Calculated properties

GGA-PBEsol run on Fe₅Ga₂Al (space group No. 139) finished: bulk modulus = 182 GPa
r²SCAN run on SrPbTe₂ (space group No. 162) finished: bulk modulus = 38 GPa